According to HSE06 on r2SCAN geometries, interstitial Rh in amorphous Zr2Al2O7 (charge +2, Fermi level at mid-gap, mean over cells' lowest sites) (remark: not checked against measurements; a learned potential made the glass) has a solution energy (against a free Rh atom) of -2.71 eV.
At the PBEsol on rescaled RPBE geometries level, Br in an interstitial position in Ni [Fm-3m] (ferromagnetic, most stable site, Br taken from Br2 gas) (remark: not checked against measurements; the small cell strains the interstitial, raising its energy) shows a solution energy (without zero-point energy) of 6.10 eV and a solution energy (with zero-point energy from RPBE) of 6.14 eV.